DFT results

- substitutional Al on the Mo site in freestanding 2H-MoTe₂ monolayer: HSE06 (remark: not checked against measurements) formation energy of the uncharged defect relative to face-centred cubic aluminum and body-centred cubic molybdenum 2.24 eV
- fluorite-type PtAl2 (Fm-3m): r2SCAN + spin-orbit coupling + Boltzmann transport (remark: the same calculation in r2SCAN missed its lab check) phonon contribution to the electrical resistivity at 295 K 7.62 uOhm cm, phonon contribution to the electrical resistivity at 373 K 9.93 uOhm cm, phonon contribution to the electrical resistivity at 673 K 18.6 uOhm cm